Calculated properties

In6Te3SeS2, two-dimensional crystal
functional: DFT-PBEsol
energy of mixing from In2TeSe and In2TeS as such sheets: -0.996 meV/atom

In6Te3Se2S, two-dimensional crystal
functional: MACE-MPA-0 (machine-learned potential)
energy of mixing from In2TeSe and In2TeS as such sheets: 1.280 meV/atom